Simulation summary

* ScAuAl4Ge2 (space group R-3m), (10-14) facet, top layer Al, then Al and Ge: DFT (r2SCAN) azimuthally averaged tensile surface stress 1.2 N/m
* TbMnSi (space group P4/nmm), (102) facet, top layer Si, then Tb and Mn: DFT (r2SCAN) azimuthally averaged tensile surface stress 0.6 N/m